First-principles data

At the r²SCAN with half a core hole level, an O atom (neighbours Ga at 1.80 Å (which has 4 O), Ga at 1.86 Å (4 O), Ga at 2.27 Å (4 O); 2.59 Å from the defect) at an O vacancy (charge 0; the missing O was bonded to 2 In and 1 Ga; nearest metals Ga at 1.4 Å, In at 2.0 Å, In at 2.0 Å, Ga at 3.1 Å and Zn at 3.1 Å) in low-density a-InGaZnO4 model with ρ = 4.75 g·cm⁻³ (1 eV broadening, energy scale calibrated to ZnO's measured peak) (remark: not checked against measurements; a learned potential made the glass) shows an O K-edge absorption cross section at the 1st of 2 peaks of 0.86 Mb and a maximum cross-section σ_max of O K-edge absorption peak 2 of 2 of 1.13 Mb.

According to r2SCAN, an In vacancy near the Al2O3/InP(001) interface with In termination (6.5 Å into the InP from interface 1, the upper cation-terminated (001) face of InP against Al2O3, at a site bonded to 4 P) (remark: one site in one model; the defect moves or rebonds away from this site; not converged with the cell's size; the same calculation in HSE06 missed its lab check) has an effective Hubbard correlation energy U of the defect at charge 0 of 0.12 eV.

According to LDA, K-substituted m-phase Hf0.5Zr0.5O2 (P21/c) with a K cation fraction of 6.25% and a compensating O-vacancy fraction of 4.69% (stress-free, one quasi-random Hf15Zr15K2O61 cell) (remark: not checked against measurements) has a smallest pseudocubic lattice constant of 5.065 Å, an intermediate pseudo-cubic cell parameter of 5.176 Å and a longest edge of the pseudocubic cell of 5.254 Å.

According to r²SCAN+rVV10, the band of the antisymmetric deformation of CH3 bonded to two Ru (the lower in wavenumber of 2 such; one mode per cell) at the reacting site after the step AlMe3 → AlMe2* + Me* on adsorbate-free Ru(0001) (1.0 nm² cell) (remark: not checked against measurements; the product may have lower forms) has an out-of-plane IR intensity per cell of 0.0 km/mol.

At the PBEsol level, the band of the O-H stretch of hydrogen-bonded OH bonded to Si (the 2nd highest in wavenumber of 3 such; one mode per cell) at the reacting site after the step O-H* + SiMe3(NEt2) → O-SiMe2(NEt2)* + CH4 on SiO2 (amorphous, surface OH: 4.1 nm⁻²) (1.5 nm² cell) (remark: such values missed their lab check in r2SCAN+rVV10; one small patch, and a learned potential made the glass; the product may have lower forms) shows an ω_harm of 3011 cm⁻¹.

According to optB86b-vdW on r²SCAN geometries, tin diffusion via vacancies in C1 Ta1 [Fm-3m, no. 225] (on Ta's site, paired with a vacancy of Ta, rich limits set by the pure elements or spontaneous vacancies, ignoring other compounds) (remark: the same calculation in r2SCAN missed its lab check; diffusion in real samples may be far faster) has a Ta-rich activation energy for diffusion via equilibrium vacancies of 8.20 eV and a C-rich activation energy for diffusion via equilibrium vacancies of 7.61 eV.

At the r²SCAN+rVV10 level, an O atom (in a molecule with no bond to the surface; bonded to C; accepting 2 H bonds from O) of intact adsorbed acetone on Si(100)-(2×1), with one OH and one H on each dimer, and every OH on the same side of the row (coverage 0.85 per nm²) (remark: the surface is metastable, as it has a lower form; at best metastable, as a reacted form is lower) shows a d(O–C) of 1.23 Å, a smallest hydrogen–acceptor separation in hydrogen bonds donated to this atom by oxygen of 1.78 Å and a height above the topmost non-hydrogen atom of the adsorbate-free surface of 1.3 Å.

According to r²SCAN on rescaled PBEsol geometries, a free-standing 1.21 nm thick (100) film of Ni [Fm-3m] (7 atomic layers) has a largest local magnetic moment on any atom of 0.81 μB, a lowest site magnetic moment (largest moment taken as positive) of 0.74 μB and a summed site magnetic moments Σm_i per 7-atom cell of 5.34 μB.